First-principles data

formula, symmetry, system, method, "magnetic ions' share of the states at the poorer edge of the gap by DMFT, taken as 0 if there is no gap or a wide band sets it [%]"
CoAs2O6, P-31m, "double counting: following, kelvin: 600", r²SCAN+DMFT at 600 K, 3